Simulation summary

aluminum (P4132, cubic) by optB86b-vdW (remark: doubtful) → average DOS within approximately ±0.4 eV of the Fermi level 0.389 states/eV per atom
HfMn4As2 (P42/mnm) by r2SCAN meta-GGA → average DOS within approximately ±0.4 eV of the Fermi level 0.706 states/eV per atom, spin polarization near the Fermi level -5.78 %, largest atomic spin magnetic moment 1.674 μB
Ru2NiAgAl6 (Amm2, orthorhombic), neutral nickel antisite on the ruthenium site (next to 9 Al, 1 Ni and 4 Ru), supercell of 30 atoms by DFT (PBEsol) → average DOS within approximately ±0.4 eV of the Fermi level 0.297 states/eV per atom
Pt2AgS4 (I41/amd, tetragonal), bromine substituting for sulfur, 1-in-16 replacement by DFT (PBEsol) → average DOS within approximately ±0.4 eV of the Fermi level 0.429 states/eV per atom